crystal	theory	remark	thermodynamic threshold energy at 0 K [eV]
the gas-phase ion-pair formation e⁻ + ZnH(OtBu) → Zn(OtBu)⁺ + H⁻ + e⁻	CCSD(T)//ωB97X-D3(BJ)	not checked against measurements	10.69